Simulation summary

According to r2SCAN+rVV10, the reaction NH3(g) → NH2* + H* (dissociative adsorption) at the two atoms of one dimer (bare Si and bare Si) on clean (001) surface of silicon with 2×1 periodicity (2.36 nm² cell) (remark: this method missed its lab check on barriers) has an activation barrier from the adsorbed state of 1.00 eV, a ΔETS with reactants at infinite separation as reference of -0.66 eV and a reverse reaction barrier of 1.71 eV.

At the ωB97M-V//r2SCAN+rVV10 with a CCSD(T) cluster correction level, the reaction O-SiH2(NHtBu)* + H2O → O-SiH2(OH)* + tBuNH2 (co-reactant's ligand exchange; following O-H* + SiH2(NHtBu)2 → O-SiH2(NHtBu)* + tBuNH2; the grafted Si is bonded to one O of the surface) on α-cristobalite SiO2(101) with 4.9 single silanols per nm² (1.63 nm² cell) (remark: r2SCAN+rVV10 missed its lab check on barriers; the saddle covers only part of the step) shows an activation barrier from the adsorbed state of 0.66 eV, a ΔETS with reactants at infinite separation as reference of -0.02 eV, a reverse reaction barrier relative to the adsorbed product state of 1.09 eV and an overall reaction barrier, maximum energy rise from any state to a subsequent state, including product desorption of 0.79 eV.